crystal, space group, case, theory, remark, electron band mass [m_e]
SrLiSb, P63/mmc, -, HSE06, -, 0.35
monoclinic AgNCO, P21/m, -, PBEsol+D3(BJ), doubtful, 1.73
monoclinic C3F3BrN2S3, P21/m, lattice fixed to that of C3H3BrN2S3, r2SCAN+D3(BJ)+SOC, -, 2.81
InSc4N5, I4/m, -, LAK, -, 0.53
rhombohedral Al7P2AsSb4, R3m, -, r²SCAN, doubtful, 0.25
Ca3MoO6, C2/m, -, r²SCAN, -, 1.24
monoclinic SbS2, C2/m, -, r2SCAN+D3(BJ), doubtful, 0.68
tetragonal BaSrPb, P4/nmm, -, HISS, -, 0.12
tetragonal ordered Ge0.8Sn0.2O, I4, -, SOGGA, -, 0.85
rhombohedral Mg2Zn3S2Te3, R3m, -3% uniaxial deformation along [1-100], PBEsol, -, 0.17
AgZnAsO4, I-4, -, PBEsol+D3(BJ), -, 0.40
orthorhombic HfTi2SiO8, Immm, -, r²SCAN, -, 1.24